Simulation summary

At the HISS level, In substituting for Hf near the a-HfO2/a-In2O3 interface (5.4 Å from interface 1 in a-HfO2, coordinated by 7 O) (remark: one site in one model; a metastable level in HSE06; includes a wider rearrangement of the stack; involves a charge at which the stack's own anions bond to each other; the same calculation in HSE06 missed its lab check) shows a transition level above valence band of amorphous In2O3 (+1/0) of 1.99 eV.